Within LAK on r2SCAN geometries, an H atom (neighbours Ga at 1.63 Å (which has 3 O), In at 2.13 Å (5 O); nearest O at 2.55 and 2.68 Å) at interstitial H (charge -1; as H on metal; nearest metals Ga at 1.6 Å, In at 2.1 Å, Zn at 2.6 Å, Zn at 3.2 Å and Zn at 3.3 Å) in amorphous InGaZnO4 cooled from the melt at 3 K/ps (remark: such values missed their lab check, which had only other elements; a learned potential made the glass; usually not the lowest form at this charge; includes a lasting rearrangement of the glass) is found to have a ²H quadrupole coupling constant C_Q of 0.058 MHz and a η (EFG) of 0.42.